Calculated properties

We ran rVV10 on the neutral Rb vacancy in RbO<sub>8</sub> (space group P4/mmm, no. 123) (36-atom supercell, O-rich conditions) and found that its formation energy is -0.8 eV.